Computed values

Within DFT-r2SCAN, Ga$_{2}$Au$_{2}$YBa$_{7}$ in I4/mmm (close pair) is found to have a mean density of states in a window of roughly ±0.4 eV centred on E$_{F}$ of 0.927 states/eV per atom.
Within DFT (LDA), a neutral Al-on-Ca antisite in Ca3AuAl3Ge2 in P31m (27-atom cell) is found to have a mean density of states in a window of roughly ±0.4 eV centred on E$_{F}$ of 0.260 states/eV per atom.
Within v2-sregTM, the $\mathrm{Pd_{Au}}$ defect (site 3 of 3) in Ga$_{3}$CuAu$_{4}$La$_{2}$ in P-4m2 (12.5% Pd) is found to have a mean density of states in a window of roughly ±0.4 eV centred on E$_{F}$ of 0.603 states/eV per atom.
Ga$_{2}$Ni$_{4}$Sr in I4/mcm was studied in MS0, where its mean density of states in a window of roughly ±0.4 eV centred on E$_{F}$ equals 0.786 states/eV per atom.
Within N12, Sn$_{2}$Ag$_{2}$Au$_{3}$ in C2/m is found to have a mean density of states in a window of roughly ±0.4 eV centred on E$_{F}$ of 0.313 states/eV per atom.
Within DFT-PBEsol, the neutral $\mathrm{V_{Ga}}$ defect (6-fold site) in Ga$_{6}$Fe$_{6}$Mn in Immm (26-atom cell) is found to have a mean density of states in a window of roughly ±0.4 eV centred on E$_{F}$ of 0.598 states/eV per atom, a degree of spin polarisation around E$_{F}$ of -14.70 %, a net spin magnetisation per cell of 27.83 μB and a maximum atom-resolved spin moment of 3.248 μB.
The neutral $\mathrm{V_{Se}}$ defect (site 4 of 6) in MoWTaSe$_{6}$ in Cm (27-atom cell) was studied in DFT-r2SCAN, where its mean density of states in a window of roughly ±0.4 eV centred on E$_{F}$ equals 0.366 states/eV per atom.
Within DFT-r2SCAN, Pd$_{6}$MnHf in P4/mmm is found to have a mean density of states in a window of roughly ±0.4 eV centred on E$_{F}$ of 0.636 states/eV per atom, a degree of spin polarisation around E$_{F}$ of 0.02 % and a maximum atom-resolved spin moment of 4.340 μB.
The $\mathrm{P_{C}}$ defect (site 1 of 7) in Mo$_{3}$W$_{2}$Nb$_{2}$C$_{7}$ in P3m1 (14.3% P) was studied in r2SCAN+SOC, where its mean density of states in a window of roughly ±0.4 eV centred on E$_{F}$ equals 0.321 states/eV per atom.
The neutral $\mathrm{V_{In}}$ defect in InAu$_{2}$Mg$_{7}$ in I4/mmm (50-atom cell) was studied in DFT-HSE06, where its mean density of states in a window of roughly ±0.4 eV centred on E$_{F}$ equals 0.338 states/eV per atom.
The $\mathrm{Ta_{Zr}}$ defect in L21 AlTiZr$_{2}$ (1 in 16) was studied in DFT-PBEsol, where its mean density of states in a window of roughly ±0.4 eV centred on E$_{F}$ equals 1.215 states/eV per atom, its degree of spin polarisation around E$_{F}$ equals 4.98 % and its maximum atom-resolved spin moment equals 1.059 μB.
Within DFT-PBEsol, ZnAu11Ga9Sb9 in P31m is found to have a mean density of states in a window of roughly ±0.4 eV centred on E$_{F}$ of 0.364 states/eV per atom.
GeAs$_{5}$ in C2/m was studied in PBEsol+D3(BJ), where its mean density of states in a window of roughly ±0.4 eV centred on E$_{F}$ equals 0.417 states/eV per atom.
The neutral $\mathrm{V_{Cu}}$ defect in Ni$_{2}$Cu$_{2}$Ca$_{3}$As$_{4}$ in P-3m1 (33-atom cell) was studied in OFR2, where its mean density of states in a window of roughly ±0.4 eV centred on E$_{F}$ equals 0.430 states/eV per atom.
Rh$_{5}$NbSi in P4/mmm was studied in DFT-r2SCAN, where its mean density of states in a window of roughly ±0.4 eV centred on E$_{F}$ equals 0.677 states/eV per atom.
LaSr$_{2}$O$_{3}$ in C2/m was studied in DFT-HSE06, where its mean density of states in a window of roughly ±0.4 eV centred on E$_{F}$ equals 0.219 states/eV per atom.
The $\mathrm{As_{S}}$ defect (next to 1 Nb and 2 Ta) in WNb$_{2}$TaS$_{8}$ in Pmm2 (1 in 16) was studied in rVV10, where its mean density of states in a window of roughly ±0.4 eV centred on E$_{F}$ equals 0.605 states/eV per atom.
Within optPBE-vdW, ordered Ge$_{1.5}$Si$_{1.5}$C in Pm is found to have a mean density of states in a window of roughly ±0.4 eV centred on E$_{F}$ of 0.161 states/eV per atom.
Sn$_{2}$IrRhBa in P4/nmm was studied in WC, where its mean density of states in a window of roughly ±0.4 eV centred on E$_{F}$ equals 0.685 states/eV per atom.
The $\mathrm{Pb_{Nb}}$ defect in MoNbN in P3m1 (1 in 9) was studied in DFT (LDA), where its mean density of states in a window of roughly ±0.4 eV centred on E$_{F}$ equals 0.636 states/eV per atom.
The neutral $\mathrm{V_{Nb}}$ defect in Nb$_{3}$ScBa$_{4}$O$_{12}$ in Im-3m (40-atom cell) was studied in DFT-PBEsol, where its mean density of states in a window of roughly ±0.4 eV centred on E$_{F}$ equals 0.177 states/eV per atom.
Within MS-PBEl, a neutral Pd vacancy (site 5 of 5) in ScPd14Zn in P4/mmm (32-atom cell) is found to have a mean density of states in a window of roughly ±0.4 eV centred on E$_{F}$ of 1.054 states/eV per atom.
Within MVS, the $\mathrm{Ag_{Au}}$ defect in Cu$_{2}$Au in I4/mmm (11.1% Ag) (remark: doubtful) is found to have a mean density of states in a window of roughly ±0.4 eV centred on E$_{F}$ of 0.247 states/eV per atom.
Within DFT-r2SCAN, Cu$_{5}$Ag$_{4}$ in Cm is found to have a mean density of states in a window of roughly ±0.4 eV centred on E$_{F}$ of 0.283 states/eV per atom.
Within DFT-PBEsol, the $\mathrm{Zn_{Rh}}$ defect in L12 Rh$_{3}$Ti (1 in 24) is found to have a mean density of states in a window of roughly ±0.4 eV centred on E$_{F}$ of 0.856 states/eV per atom.
Sc4CSb2 in I4/mmm was studied in DFT-HSE06, where its mean density of states in a window of roughly ±0.4 eV centred on E$_{F}$ equals 0.637 states/eV per atom.
PdPt$_{5}$Te$_{12}$ in C2/m was studied in vdW-DF3-opt2, where its mean density of states in a window of roughly ±0.4 eV centred on E$_{F}$ equals 0.396 states/eV per atom.
Sn$_{2}$Ag$_{6}$Sr in P4/mmm was studied in DFT-r2SCAN, where its mean density of states in a window of roughly ±0.4 eV centred on E$_{F}$ equals 0.279 states/eV per atom.
The neutral $\mathrm{B_{i}}$ defect in HfLaP$_{2}$ in R-3m (28-atom cell) was studied in DFT-PBEsol, where its mean density of states in a window of roughly ±0.4 eV centred on E$_{F}$ equals 0.360 states/eV per atom.
Within vdW-DF-cx, Co$_{5}$Ir$_{2}$ in R-3m is found to have a mean density of states in a window of roughly ±0.4 eV centred on E$_{F}$ of 1.335 states/eV per atom, a degree of spin polarisation around E$_{F}$ of -28.93 % and a maximum atom-resolved spin moment of 1.690 μB.
Within DFT-HSE06, Pt4SeS3 in Pm-3m is found to have a mean density of states in a window of roughly ±0.4 eV centred on E$_{F}$ of 0.360 states/eV per atom.
Within DFT-PBEsol, AgZr$_{4}$Hf in P4/mmm is found to have a mean density of states in a window of roughly ±0.4 eV centred on E$_{F}$ of 1.075 states/eV per atom.